Computed values

monoclinic Mg5CdO6 (space group Cm) by DFT-PBEsol → mean electron effective mass 0.32 m_e
rhombohedral Li4NaNBr2 (space group R-3m) by DFT-HSE06 → mean electron effective mass 0.34 m_e
triclinic SiO2 (silica) (space group P1) by WC → mean electron effective mass 1.45 m_e; vs expt.: SiO2 (amorphous): electron mass = 0.5 m_e (film, tunnelling effective mass, thermally grown thin oxide, Fowler-Nordheim tunnelling)
monoclinic Ga5InTe4S2 (space group Cm) by rVV10 → mean electron effective mass 0.24 m_e
trigonal PtRbO6I (space group P312) by DFT-r2SCAN (remark: doubtful) → mean electron effective mass 1.92 m_e
rhombohedral ZrTeHI (space group R3m), free-standing 2D crystal, 1 layer by r2SCAN+D3(BJ) → mean electron effective mass 1.26 m_e
tetragonal Ag3LiCl4 (space group I-42m) by PBEsol+U → mean electron effective mass 0.37 m_e
triclinic Ir4P3N5 (space group P1) by TPSS (remark: doubtful) → mean electron effective mass 1.68 m_e
tetragonal ordered Rb0.5Li0.5Br (space group P4/nmm) by DFT-r2SCAN → mean electron effective mass 0.38 m_e
trigonal Al4P2AsSb (space group P3m1) by DFT-PBEsol → mean electron effective mass 0.36 m_e
monoclinic Mo2WSn2S10 (space group Cm) by rVV10 → mean electron effective mass 1.05 m_e
cubic AlTl2NaF6 (space group Fm-3m) by r2SCAN+rVV10 → mean electron effective mass 0.46 m_e